PBEsol ΔSCF on r2SCAN+rVV10 geometries predicts that a Si atom (in C2H7Si; bonded to H and 2 C, and to N of the surface) of reacted SiHMe3 (split into C2H7Si (on Al and N) and CH3 (on Al)) on clean (10$\bar{1}$0)-oriented AlN surface (coverage 1.08 per nm²) (remark: not checked against measurements; other products may be lower) has a core-level Si 2p3/2 binding-energy shift (relative to Si bonded to H and 3 C in gaseous SiHMe3) of 0.09 eV.
r2SCAN predicts that the N-O pair (interstitial N and interstitial O) in CuAl2 in I4/mcm (θ phase structure, 96-site supercell) has a N-O distance (in the most stable configuration found) of 2.65 Å.
scalar-relativistic MP2 predicts that a neutral Sn atom interacting with a neutral W atom in vacuum (lowest electronic state found, classical scattering by the repulsive part of the potential, by centre-of-mass energy) (remark: not checked against measurements) has a momentum-transfer cross section (at 100 eV) of 5.54 Å².
r2SCAN on HSE06 geometries predicts that In on Al's site in α-Al2O3 in R-3c (charge -1, spin 1/2, about C3 symmetry, nucleus: O with 4 Al at 1.85 to 1.99 Å, 3.15 Å from the atom with the most spin, mean of 3 alike) (remark: this charge is never the stable one; in a test radical the isotropic part was over 25% off the all-electron value) has an isotropic ¹⁷O hyperfine coupling a of -8.78 MHz and an axial ¹⁷O hyperfine coupling b (A∥ = a + 2b) of -0.55 MHz.
r2SCAN+rVV10 predicts that the reaction Cl* + H* → HCl(g) (recombinative desorption) at the two atoms of one dimer (Ge-Cl and Ge-H) on otherwise Cl-passivated Si(001)-2×1 surface (2.36 nm² cell) has a Cl-H distance at the transition state (a bond that the reaction forms) of 1.42 Å, a Ge-H distance at the transition state (a bond that the reaction breaks) of 2.11 Å, a Ge-Cl distance at the transition state (a bond that the reaction breaks) of 2.51 Å and a lower bound on the transition state's imaginary frequency of 176 cm-1.
rev-vdW-DF2 predicts that pseudomorphic Os on Fe(100) (remark: the same calculation in r2SCAN+rVV10 missed its lab check on wetting) has an energy per atom to add monolayer 1 from the unstrained bulk metal (negative if it wets) of 0.60 eV, an energy per atom to add monolayer 2 from the unstrained bulk metal of 0.37 eV, an energy per atom to add monolayer 3 from the unstrained bulk metal of 0.18 eV, a change in surface energy from the first monolayer, against the bulk metal of 1.21 J/m², a binding energy per atom of the first monolayer against free atoms (positive if bound) of 8.11 eV and an energy per atom to bury the first monolayer under the substrate's top layer of -0.19 eV.
RPBE//r2SCAN+rVV10 predicts that the reaction 1/2 S2(g) → S(surface) on clean Al(110) surface after uptake of 17.8 S atoms/nm² (0.90 nm² cell) (remark: r2SCAN+rVV10 missed its lab check; a rebuilt layer, which a real surface needn't reach) has a mean reaction energy (from zero up to this coverage) of -2.07 eV and a mean reaction energy (from 13.3 per nm² up to this coverage) of -1.70 eV.
transition-state theory on rev-vdW-DF2//r2SCAN+rVV10 gives butanoic acid adsorbed on Cu (111), bare (0.88 nm² cell) (remark: this method missed its lab check on desorption) a Arrhenius activation energy of molecular desorption (250 °C) of 0.50 eV, a log10 of the rate constant of molecular desorption in s⁻¹ (150 °C) of 10.8, a log10 of the rate constant of molecular desorption in s⁻¹ (250 °C) of 11.9 and a log10 of the rate constant of molecular desorption in s⁻¹ (350 °C) of 12.7.
DD-r2SCAN gives Ge on Ga's site in β-Ga2O3 in C2/m (in its lowest form at each charge) (remark: not checked against measurements) a relaxation volume (charge +1, Fermi level at the valence band top) of -0.9 Å³, a relaxation volume (charge +1, Fermi level at the conduction band bottom) of 6.3 Å³, a slope of the formation energy with tensile biaxial strain in the (001) plane (charge +1, Fermi level at the valence band top) of 18 meV/% and a slope of the formation energy with tensile strain under uniaxial stress along [100] (charge +1, Fermi level at the valence band top) of 1 meV/%.
r2SCAN+rVV10 predicts that the reaction RuCpEt(CO)2 → Ru(C5H5)Et(CO)* + CO (RuCpEt(CO)2 = dicarbonyl(cyclopentadienyl)(ethyl)ruthenium) on methylated amorphous SiO2 (a model of SiOCH), with 2.8 Si-CH3 and 1.4 OH per nm² (1.45 nm² cell) (remark: one patch of a glass that a learned potential made; the slab may have a lower form) has a Ru-O distance at the transition state (a bond that the reaction forms) of 2.50 Å, a Ru-C distance at the transition state (a bond that the reaction breaks) of 2.43 Å and a lower bound on the transition state's imaginary frequency of 123 cm-1.
RPBE//r2SCAN+rVV10 predicts that the reaction Hf* + TaCl5(g) → [1 Ta in Hf's place, with 1 Cl adsorbed]* + HfCl4(g) at a top Hf atom (originally bonded to 6 O) on uncovered monoclinic HfO$_2$ ($\bar{1}$11) (1.31 nm² cell) (remark: not checked against measurements) has a reaction energy of the conversion of -0.82 eV.
r2SCAN predicts that interstitially incorporated V in amorphous SiO$_2$ (charge +2, mean over cells' lowest sites) (remark: a learned potential made the glass) has a Bader charge of V of 1.56 e and a net spin moment of 3 μB.
RPBE//rev-vdW-DF2 gives the CH$_3$O adsorbate layer on the mixed Si–Ti termination of C54 TiSi$_2$(131) (axis convention a < b < c) (1.11 nm² cell) (remark: not checked against measurements; the surface itself rearranges; at best metastable in rev-vdW-DF2; may be far too high, as forms that rebuild the surface were set aside) a mean formation energy per adsorbate (12.7 per nm², against CH4(g), H2O(g) and H2(g)) of 1.77 eV and a mean formation energy per adsorbate (13.6 per nm², against CH4(g), H2O(g) and H2(g)) of 2.02 eV.
B3LYP-D4/C-PCM predicts that the second intermediate in the aqueous cleavage of the Si-Si bond of Si(OH)3-SiH3 (a cluster model of silicon) by F⁻ (2 further explicit waters, etchant at 1 mol/L, associative path; at this point: with the bond broken and a new group on the center) has a Si-Si distance (bond to the leaving group) of 4.086 Å, a Si-F distance (new bond) of 1.613 Å and an angle between the new bond and the bond to the leaving group of 154 degrees.
harmonic transition-state theory on RPBE//rev-vdW-DF2 predicts that bond scission in MoF$_4$* yielding MoF$_3$* + F* on hexagonal MoSi$_2$(10$\bar{1}$1) terminated by Si atoms (remark: the surface itself rearranges) has a log10 of the forward rate constant in s⁻¹ (200 °C) of 13.0, a log10 of the forward rate constant in s⁻¹ (300 °C) of 13.1 and a log10 of the forward rate constant in s⁻¹ (400 °C) of 13.1.
ωB97M-V//ωB97X-D3(BJ) predicts that gaseous AsO2Br (name: bromodioxoarsenic) has a change in the cation's energy on relaxing from the neutral's geometry of -0.52 eV and a change in the anion's energy on relaxing from the neutral's geometry of -1.47 eV.